Simulation summary

Formula & Space group & Theory & Result \\
\hline
orthorhombic Zr$_{6}$Zn$_{5}$Al & Immm, orthorhombic & r2SCAN & plasma frequency 2.89 eV; rms Fermi velocity 3.29 ×10⁵ m/s; resistivity times mean free path 20.9 ×10⁻¹⁶ Ω m²; lowest plasma frequency 2.80 eV; highest plasma frequency 2.97 eV; resistivity times mean free path along best axis 20.1 ×10⁻¹⁶ Ω m² \\
cubic La$_{3}$GaN & Pm$\bar{3}$m, cubic & r²SCAN+rVV10 & plasma frequency 3.40 eV; rms Fermi velocity 5.07 ×10⁵ m/s; resistivity times mean free path 21.7 ×10⁻¹⁶ Ω m² \\
cubic Sc$_{6}$Ga$_{2}$CO & Fm$\bar{3}$m, cubic & r2SCAN & plasma frequency 3.07 eV; rms Fermi velocity 3.75 ×10⁵ m/s; resistivity times mean free path 19.7 ×10⁻¹⁶ Ω m² \\
orthorhombic Sr$_{2}$NiIrIn$_{4}$ & Amm2, orthorhombic & r2SCAN & plasma frequency 3.87 eV; rms Fermi velocity 5.35 ×10⁵ m/s; resistivity times mean free path 18.5 ×10⁻¹⁶ Ω m²; lowest plasma frequency 3.02 eV; highest plasma frequency 4.31 eV; resistivity times mean free path along best axis 15.0 ×10⁻¹⁶ Ω m² \\
cubic PdPtCuGe & F$\bar{4}$3m, cubic & r2SCAN & plasma frequency 7.12 eV; rms Fermi velocity 7.83 ×10⁵ m/s; resistivity times mean free path 7.71 ×10⁻¹⁶ Ω m² \\
SrNiSn & P4/nmm & r2SCAN & plasma frequency 3.67 eV; rms Fermi velocity 3.94 ×10⁵ m/s; resistivity times mean free path 15.1 ×10⁻¹⁶ Ω m²; lowest plasma frequency 2.19 eV; highest plasma frequency 4.23 eV; resistivity times mean free path along best axis 11.4 ×10⁻¹⁶ Ω m² \\
tetragonal Mn$_{3}$Pd$_{2}$Au & P4/mmm, tetragonal & r2SCAN & plasma frequency 4.06 eV; rms Fermi velocity 6.32 ×10⁵ m/s; resistivity times mean free path 19.9 ×10⁻¹⁶ Ω m²; lowest plasma frequency 2.00 eV; highest plasma frequency 4.76 eV; resistivity times mean free path along best axis 14.5 ×10⁻¹⁶ Ω m² \\
hexagonal Pt$_{2}$SbTe$_{2}$ & P6$_{3}$/mmc, hexagonal & r²SCAN+rVV10 & plasma frequency 3.76 eV; rms Fermi velocity 6.01 ×10⁵ m/s; resistivity times mean free path 22.0 ×10⁻¹⁶ Ω m²; lowest plasma frequency 3.64 eV; highest plasma frequency 3.82 eV; resistivity times mean free path along best axis 20.8 ×10⁻¹⁶ Ω m² \\
PtCu6Zn2 & C2/m & r2SCAN & plasma frequency 7.14 eV; rms Fermi velocity 9.46 ×10⁵ m/s; resistivity times mean free path 9.50 ×10⁻¹⁶ Ω m²; lowest plasma frequency 5.76 eV; highest plasma frequency 7.95 eV; resistivity times mean free path along best axis 7.70 ×10⁻¹⁶ Ω m² \\
orthorhombic MnInTiS$_{3}$ & Cmcm, orthorhombic & r2SCAN & plasma frequency 1.94 eV; rms Fermi velocity 2.83 ×10⁵ m/s; resistivity times mean free path 40.3 ×10⁻¹⁶ Ω m²; lowest plasma frequency 0.87 eV; highest plasma frequency 2.35 eV; resistivity times mean free path along best axis 28.5 ×10⁻¹⁶ Ω m² \\
monoclinic CuIrS$_{4}$ & P2$_{1}$/c, monoclinic & r2SCAN & plasma frequency 1.48 eV; rms Fermi velocity 2.60 ×10⁵ m/s; resistivity times mean free path 65.6 ×10⁻¹⁶ Ω m²; lowest plasma frequency 1.16 eV; highest plasma frequency 1.84 eV; resistivity times mean free path along best axis 48.4 ×10⁻¹⁶ Ω m² \\
monoclinic PdAg$_{4}$ & C2/m, monoclinic & r2SCAN & plasma frequency 7.66 eV; rms Fermi velocity 12.1 ×10⁵ m/s; resistivity times mean free path 10.3 ×10⁻¹⁶ Ω m²; lowest plasma frequency 7.55 eV; highest plasma frequency 7.82 eV; resistivity times mean free path along best axis 9.85 ×10⁻¹⁶ Ω m² \\
CrMnFe2 & Immm & r2SCAN & plasma frequency 3.89 eV; rms Fermi velocity 4.39 ×10⁵ m/s; resistivity times mean free path 15.5 ×10⁻¹⁶ Ω m²; lowest plasma frequency 2.73 eV; highest plasma frequency 4.57 eV; resistivity times mean free path along best axis 12.2 ×10⁻¹⁶ Ω m² \\
monoclinic CoPd$_{2}$ & C2/m, monoclinic & r2SCAN & plasma frequency 5.38 eV; rms Fermi velocity 4.76 ×10⁵ m/s; resistivity times mean free path 10.4 ×10⁻¹⁶ Ω m²; lowest plasma frequency 4.62 eV; highest plasma frequency 6.39 eV; resistivity times mean free path along best axis 6.70 ×10⁻¹⁶ Ω m² \\
tetragonal Pt$_{7}$InSn$_{2}$Bi$_{2}$ & I4/mmm, tetragonal & r2SCAN & plasma frequency 4.88 eV; rms Fermi velocity 6.40 ×10⁵ m/s; resistivity times mean free path 14.6 ×10⁻¹⁶ Ω m²; lowest plasma frequency 3.30 eV; highest plasma frequency 5.50 eV; resistivity times mean free path along best axis 11.7 ×10⁻¹⁶ Ω m² \\
tetragonal Rh$_{3}$Al & I4/mmm, tetragonal & r2SCAN & plasma frequency 3.17 eV; rms Fermi velocity 2.91 ×10⁵ m/s; resistivity times mean free path 16.9 ×10⁻¹⁶ Ω m²; lowest plasma frequency 3.10 eV; highest plasma frequency 3.20 eV; resistivity times mean free path along best axis 16.5 ×10⁻¹⁶ Ω m² \\
Sr2RuAuN & P4/mmm & r2SCAN & plasma frequency 4.53 eV; rms Fermi velocity 7.29 ×10⁵ m/s; resistivity times mean free path 17.9 ×10⁻¹⁶ Ω m²; lowest plasma frequency 2.46 eV; highest plasma frequency 7.04 eV; resistivity times mean free path along best axis 7.57 ×10⁻¹⁶ Ω m² \\
rhombohedral Sc$_{8}$CP$_{3}$Se$_{3}$ & R$\bar{3}$m, rhombohedral & r2SCAN & plasma frequency 2.90 eV; rms Fermi velocity 3.32 ×10⁵ m/s; resistivity times mean free path 21.5 ×10⁻¹⁶ Ω m²; lowest plasma frequency 2.18 eV; highest plasma frequency 3.21 eV; resistivity times mean free path along best axis 17.9 ×10⁻¹⁶ Ω m² \\
orthorhombic Mg$_{2}$FeGa$_{3}$ & Cmcm, orthorhombic & r2SCAN & plasma frequency 4.65 eV; rms Fermi velocity 7.07 ×10⁵ m/s; resistivity times mean free path 17.3 ×10⁻¹⁶ Ω m²; lowest plasma frequency 4.15 eV; highest plasma frequency 5.17 eV; resistivity times mean free path along best axis 15.2 ×10⁻¹⁶ Ω m² \\
LaFePdSi2 & I-4m2 & r2SCAN & plasma frequency 2.08 eV; rms Fermi velocity 2.67 ×10⁵ m/s; resistivity times mean free path 32.1 ×10⁻¹⁶ Ω m²; lowest plasma frequency 2.05 eV; highest plasma frequency 2.09 eV; resistivity times mean free path along best axis 31.6 ×10⁻¹⁶ Ω m² \\
orthorhombic YZrIn$_{2}$ & Pmmm, orthorhombic & r2SCAN & plasma frequency 3.73 eV; rms Fermi velocity 5.02 ×10⁵ m/s; resistivity times mean free path 19.6 ×10⁻¹⁶ Ω m²; lowest plasma frequency 2.83 eV; highest plasma frequency 4.38 eV; resistivity times mean free path along best axis 13.9 ×10⁻¹⁶ Ω m² \\
tetragonal LaAgBiO & P4/nmm, tetragonal & r2SCAN & plasma frequency 4.13 eV; rms Fermi velocity 7.53 ×10⁵ m/s; resistivity times mean free path 22.9 ×10⁻¹⁶ Ω m²; lowest plasma frequency 0.41 eV; highest plasma frequency 5.05 eV; resistivity times mean free path along best axis 15.4 ×10⁻¹⁶ Ω m² \\
V12FeSi3 & Pmmm & r2SCAN & plasma frequency 2.33 eV; rms Fermi velocity 1.74 ×10⁵ m/s; resistivity times mean free path 17.3 ×10⁻¹⁶ Ω m²; lowest plasma frequency 2.30 eV; highest plasma frequency 2.40 eV; resistivity times mean free path along best axis 16.2 ×10⁻¹⁶ Ω m² \\
monoclinic Y$_{2}$PdZn & P2$_{1}$/m, monoclinic & r2SCAN & plasma frequency 3.17 eV; rms Fermi velocity 3.34 ×10⁵ m/s; resistivity times mean free path 17.8 ×10⁻¹⁶ Ω m²; lowest plasma frequency 2.66 eV; highest plasma frequency 3.47 eV; resistivity times mean free path along best axis 14.7 ×10⁻¹⁶ Ω m² \\